DFT results

With r²SCAN, we obtain for TiHf2TaSi4 in Pmmm, #47 a D(E) averaged from about 0.2 eV below to about 0.2 eV above EF of 0.487 states/eV per atom.
With GGA-PBE, we obtain for Mg3GaN in Pm-3m, #221 a D(E) averaged from about 0.2 eV below to about 0.2 eV above EF of 0.311 states/eV per atom, a GH of 51.77 GPa, an E_Hill of 125.3 GPa, an elastic stiffness coefficient c11 of 126.5 GPa, an elastic stiffness coefficient c12 of 45.03 GPa and an elastic stiffness coefficient c44 of 60.80 GPa.
With MS2, we obtain for Pt2MnGa in Fm-3m a D(E) averaged from about 0.2 eV below to about 0.2 eV above EF of 0.469 states/eV per atom, a mean Fermi velocity ⟨vF⟩ of 6.937 10⁵ m/s, a spin polarization near the Fermi level of -14.12 % and a maximum site-projected spin moment of 3.760 μ_B.
With GGA-PBE, we obtain for SnAsGe2 in Pmm2, #25 a D(E) averaged from about 0.2 eV below to about 0.2 eV above EF of 0.378 states/eV per atom and a mean Fermi velocity ⟨vF⟩ of 9.929 10⁵ m/s.
With GGA-PBEsol, we obtain for ordered Hf0.5Ti0.5Si in Pmmm, #47 a D(E) averaged from about 0.2 eV below to about 0.2 eV above EF of 0.492 states/eV per atom and a mean Fermi velocity ⟨vF⟩ of 4.587 10⁵ m/s.
Calculations on Ba2NbTiO6 in P4/mmm, #123 (shear strain of +2.25% between the [100] and [001] directions) with GGA-PBEsol yield a D(E) averaged from about 0.2 eV below to about 0.2 eV above EF of 0.217 states/eV per atom, a ΔE vs. the undeformed cell of 2.069 meV per atom and a τ of 2.290 GPa.
With DFT-LDA, we obtain for Li3Sb in P4/mmm, #123 a D(E) averaged from about 0.2 eV below to about 0.2 eV above EF of 0.466 states/eV per atom and a mean Fermi velocity ⟨vF⟩ of 5.434 10⁵ m/s.
With WC, we obtain for TiNiCuAl in P4mm a D(E) averaged from about 0.2 eV below to about 0.2 eV above EF of 0.838 states/eV per atom, a mean Fermi velocity ⟨vF⟩ of 3.492 10⁵ m/s, a spin polarization near the Fermi level of 12.37 % and a maximum site-projected spin moment of 0.345 μ_B.
Calculations on Na2PbNP in P4/mmm, #123 with GGA-PBEsol yield a D(E) averaged from about 0.2 eV below to about 0.2 eV above EF of 1.056 states/eV per atom.
Calculations on a 2D sheet of FeCl2 (using the MgCl2 cell parameters) with GGA-PBEsol yield a D(E) averaged from about 0.2 eV below to about 0.2 eV above EF of 0.943 states/eV per atom, a spin polarization near the Fermi level of -100 % and a maximum site-projected spin moment of 3.431 μ_B.
With GGA-PBE, we obtain for Pt in Fm-3m, #225 (at 1.5 GPa) a D(E) averaged from about 0.2 eV below to about 0.2 eV above EF of 1.854 states/eV per atom, a mean Fermi velocity ⟨vF⟩ of 4.168 10⁵ m/s, an isotropically averaged Drude plasma energy of 8.555 eV and an orientation-averaged ρλ product of 3.566 10⁻¹⁶ Ω m². In the lab, Pt (Fm-3m) at ambient pressure shows a plasma energy of 6.6 eV (300 K, infrared Drude fit).
With r²SCAN, we obtain for ordered Ir2Ge0.5Si0.5 in P-6m2, #187 a D(E) averaged from about 0.2 eV below to about 0.2 eV above EF of 0.481 states/eV per atom.
With GGA-PBE, we obtain for TiW3CN3 in P3m1, #156 (remark: doubtful) a D(E) averaged from about 0.2 eV below to about 0.2 eV above EF of 0.449 states/eV per atom and a maximum site-projected spin moment of 0.357 μ_B.
With GGA-PBE, we obtain for ordered Hf0.4Ti0.6N in R-3m, #166 a D(E) averaged from about 0.2 eV below to about 0.2 eV above EF of 0.406 states/eV per atom.
With GGA-PBEsol, we obtain for CoNiGeSi in P21, #4 (under uniaxial strain of +1% in the [010] direction) a D(E) averaged from about 0.2 eV below to about 0.2 eV above EF of 0.451 states/eV per atom, a ΔE vs. the undeformed cell of 0.731 meV per atom and a uniaxial stress σ (positive in tension) of 1.868 GPa.
Calculations on NbSi3C2Ge2 in P3m1, #156 with r²SCAN yield a D(E) averaged from about 0.2 eV below to about 0.2 eV above EF of 0.306 states/eV per atom.
With GGA-PBE, we obtain for PtAuIn4 in R-3m, #166 (+1.5% (0001) biaxial strain) a D(E) averaged from about 0.2 eV below to about 0.2 eV above EF of 0.354 states/eV per atom, a ΔE vs. the undeformed cell of 3.026 meV per atom and a half-trace of the in-plane stress tensor (compression negative) of 1.422 GPa.
With RPBE, we obtain for PbMoS4 in Cmmm, #65 a D(E) averaged from about 0.2 eV below to about 0.2 eV above EF of 0.497 states/eV per atom, a spin polarization near the Fermi level of 19.88 % and a maximum site-projected spin moment of 0.380 μ_B.
With PBE+D3(BJ), we obtain for In4Te2SeS in I-4m2, #119 (+4.5% (001) biaxial strain) a D(E) averaged from about 0.2 eV below to about 0.2 eV above EF of 0.401 states/eV per atom.
With optB88-vdW, we obtain for Sn3Se4Te2 in C2/m, #12 (at 1.5 GPa) (remark: doubtful) a D(E) averaged from about 0.2 eV below to about 0.2 eV above EF of 0.298 states/eV per atom.
Calculations on ordered Ge0.4Si0.6C in R3m, #160 with DFT-LDA yield a D(E) averaged from about 0.2 eV below to about 0.2 eV above EF of 0.126 states/eV per atom.
Calculations on AgCu2Al in R-3m (at 4.5 GPa) with DFT-LDA yield a D(E) averaged from about 0.2 eV below to about 0.2 eV above EF of 0.249 states/eV per atom.
With r²SCAN, we obtain for HfMoCN in P3m1, #156 a D(E) averaged from about 0.2 eV below to about 0.2 eV above EF of 0.614 states/eV per atom and a mean Fermi velocity ⟨vF⟩ of 3.531 10⁵ m/s.
With DFT-LDA, we obtain for Pb3C2Ge in P3m1, #156 a D(E) averaged from about 0.2 eV below to about 0.2 eV above EF of 0.220 states/eV per atom.
With GGA-PBEsol, we obtain for GeSSe in P2/m, #10 (remark: doubtful) a D(E) averaged from about 0.2 eV below to about 0.2 eV above EF of 0.141 states/eV per atom.
Calculations on Pb4As in I4/mmm, #139 with rSCAN yield a D(E) averaged from about 0.2 eV below to about 0.2 eV above EF of 0.444 states/eV per atom.
Calculations on MgSnAs2 in R3m, #160 (under uniaxial strain of +1.5% in the [0001] direction) with GGA-PBEsol (remark: doubtful) yield a D(E) averaged from about 0.2 eV below to about 0.2 eV above EF of 0.076 states/eV per atom.
Calculations on LuAgSn in P-62m, #189 with r²SCAN yield a D(E) averaged from about 0.2 eV below to about 0.2 eV above EF of 0.130 states/eV per atom.
Calculations on CuPtMn2 in F-43m, #216 with AM05 (remark: not the ground state; doubtful) yield a D(E) averaged from about 0.2 eV below to about 0.2 eV above EF of 0.594 states/eV per atom and a spin polarization near the Fermi level of 27.42 %.
With GGA-PBEsol, we obtain for In in Fm-3m, #225 a D(E) averaged from about 0.2 eV below to about 0.2 eV above EF of 0.427 states/eV per atom and a mean Fermi velocity ⟨vF⟩ of 15.01 10⁵ m/s.
Calculations on HfSeTe in P-6m2, #187 (-1.5% (0001) biaxial strain) with DFT-LDA yield a D(E) averaged from about 0.2 eV below to about 0.2 eV above EF of 0.389 states/eV per atom, a ΔE vs. the undeformed cell of 4.033 meV per atom and a half-trace of the in-plane stress tensor (compression negative) of -1.797 GPa.
With WC, we obtain for cubic VN a D(E) averaged from about 0.2 eV below to about 0.2 eV above EF of 0.820 states/eV per atom and a mean Fermi velocity ⟨vF⟩ of 4.414 10⁵ m/s.